Calculated properties

When MgCdGe2BiAs3 (space group P1) is calculated with r²SCAN (remark: doubtful: the gap is so narrow that the bands may be inverted), the electron band mass is 0.03 m_e.
We ran GGA-PBEsol on HgPdAu6 (space group I4/mmm) and found that its average volume per atom is 17.0 Å^3/atom.
We ran r²SCAN on MoNi2Zn (space group P4/mmm) and found that its average volume per atom is 12.2 Å^3/atom.
We ran rev-vdW-DF2 on CaAg3Ga2 (space group Cmmm) ((001) biaxial strain, ε = -2%) (remark: doubtful) and found that its strain-induced change in total energy is 6.091 meV/atom.
We ran PET-MAD-S 1.6+D3(BJ) (machine-learned potential) on Al3P2Sb (space group P-4m2) (remark: without LO-TO splitting) and found that its ω_max(Γ) is 456 cm^-1.
When Ga3P2As (space group P3m1) ((0001) biaxial strain, ε = -0.75%) is calculated with PET-OMAD-S (machine-learned potential), the average volume per atom is 20.7 Å^3/atom.
We ran r²SCAN on Fe2Ni3 (space group I4/mmm) and found that its lattice constant a is 2.498 angstrom, its length of lattice vector c is 17.64 angstrom, its D_calc is 8.678 g/cc and its nearest-neighbor distance averaged over all atoms is 2.485 angstrom.
We ran r²SCAN on ordered SrCd2Al0.5In0.5Si (space group C2) and found that its lattice constant a is 6.356 angstrom, its unit cell dimension b is 11.86 angstrom, its length of lattice vector c is 6.342 angstrom, its D_calc is 5.720 g/cc, its nearest-neighbor distance averaged over all atoms is 2.814 angstrom and its lattice parameter β (conventional cell) is 92.29 degrees.
We ran GGA-PBEsol on TiNi4Cu (space group F-43m) (remark: doubtful) and found that its density of states within about 0.2 eV of the Fermi energy is 0.625 states/eV per atom.
When Pd3Al2GaO6 (space group C2/m) is calculated with RPA@r2SCAN, the formation energy per atom is -1.99 eV atom⁻¹.
When BaSrCa2Bi2O (space group I4mm) is calculated with MS2, the electron band mass is 0.14 m_e.
When PbZnSSe (space group P3m1) is calculated with GGA-PBEsol, the incompressibility is 54 GPa.
When Ba2LuNbO6 (space group Fm-3m) is calculated with r²SCAN (remark: doubtful: two programs disagree under PBEsol), the lowest zone-center optical phonon frequency (negative if imaginary) is -25.95 cm^-1.
We ran vdW-DF2 on CaAg3Al2 (space group Cmmm) and found that its density of states within about 0.2 eV of the Fermi energy is 0.378 states/eV per atom.
Experiment gives unstrained GaSb (F-43m) a band gap of 0.73 eV (298 K). When zinc-blende GaSb (space group F-43m) (+2.4% shear strain between [001] and [110]) is calculated with HSE, the calculated E_gap is 0.70 eV.
We ran MVS on Sc2TaNbGe2 (space group P-4m2) and found that its density of states within about 0.2 eV of the Fermi energy is 0.898 states/eV per atom.
We ran MACE-MPA-0 (machine-learned potential) on Ta2Ga5Co (space group C222) and found that its formation energy per atom is -0.15 eV atom⁻¹.
When ordered Sn0.25Si0.75 (space group P-4m2) (uniaxial strain ε = +3% along [100]) is calculated with PET-MAD-S 1.6 (machine-learned potential), the strain-induced change in total energy is 6.578 meV/atom and the axial stress under uniaxial loading (tensile positive) is 3.091 GPa.
We ran GW (G0W0@r2SCAN) on PbCd4S3Se2 (space group C2/m) and found that its calculated lowest direct bandgap is 1.674 eV.
We ran SCAN+rVV10 on Ca2PH (space group P-3m1) and found that its formation energy per atom is -0.81 eV atom⁻¹.
When ordered Ga0.5Al0.5N (space group Cm) (uniaxial strain ε = +0.75% along [100]) is calculated with HSE, the calculated lowest direct bandgap is 4.241 eV.
When Y2Pt2Sn (space group Immm) is calculated with HSE (remark: without LO-TO splitting), the ω_max(Γ) is 186 cm^-1.
When ordered NaCd0.5Zn1.5Al0.5Ga0.5S4 (space group P1) is calculated with GGA-PBEsol, the lattice constant a is 6.400 angstrom, the unit cell dimension b is 6.680 angstrom, the length of lattice vector c is 8.122 angstrom, the D_calc is 3.384 g/cc and the nearest-neighbor distance averaged over all atoms is 2.340 angstrom.
We ran r²SCAN on MgCu2In2S5 (space group Cm) ((010) biaxial strain, ε = +1.5%) and found that its average volume per atom is 21.9 Å^3/atom.
We ran HSE on GaAl3N3As (space group Pm) (remark: doubtful: it includes the strain energy of another functional's geometry) and found that its formation energy per atom is -0.72 eV atom⁻¹.
We ran LDA on ordered Ga0.75Al0.25As0.25Sb0.75 (space group Pmm2) ((100) biaxial strain, ε = +2.4%) and found that its average volume per atom is 27.3 Å^3/atom.
We ran r2SCAN+D3(BJ) on ZnGeTeO6 (space group P312) (remark: doubtful: it includes the strain energy of another functional's geometry) and found that its formation energy per atom is -1.52 eV atom⁻¹.
We ran r²SCAN on ordered Ba0.5Sr0.5CaOS (space group P3m1) (remark: without LO-TO splitting) and found that its ω_max(Γ) is 556 cm^-1.
When FrKBr2 (space group R-3m) is calculated with r2SCAN+D3(BJ) (remark: without LO-TO splitting), the ω_max(Γ) is 121 cm^-1.
When CaAu2Ge2 (space group I4/mmm) (on the lattice of CaPd2Ge2) is calculated with HSE, the calculated E_gap is 0.00 eV.
When W2Pt3 (space group I4/mmm) is calculated with HSE, the calculated E_gap is 0.00 eV.
We ran GGA-PBEsol on CuAu2In (space group P4/mmm) and found that its Debye temperature (elastic) is 176.6 K.